| Crystal | Case | Method | Remark | d_min(O_ads-Ge_surf) [Å] | Largest change in d(Ru–O) from the free to the adsorbed molecule [Å] |
|---|---|---|---|---|---|
| RuO4 adsorbed on Cl-terminated Ge(100)-(2×1) with one Cl per dimer atom | molecular adsorption, coverage 0.78 nm⁻² | r2SCAN+rVV10 | at best metastable, as a reacted form is lower in r2SCAN+rVV10; a bond of the surface opens | 1.81 | 0.207 |